[DFT (LDA)] Y-Ni-Cu-Zn compound YNiCuZn [R3m]: calculated band gap Eg = 0.00 eV
[rev-vdW-DF2] LaIrIn2 [Cmcm], (001) surface, 16.3 Å film: calculated band gap Eg = 0.00 eV
[mBEEF] P1 S1 Zr1 [P4/nmm], (1 0 0) surface plane, 7.1 Å film: calculated band gap Eg = 0.37 eV
[GW (G₀W₀@PBEsol)] CsLiI2 [P4/nmm], (001) surface, 10.5 Å film: calculated band gap Eg = 5.63 eV